Calculated properties

Task: estimate the LDA (VASP, on a learned potential's structure) result for a grain boundary on the (20-21) plane in Ru.
Answer: GB energy 1.14 J/m²

Task: estimate the PET-MAD (a learned potential) result for the Σ = 11 (113) boundary in copper.
Answer: GB energy 0.344 J/m² and GB excess volume 0.152 Å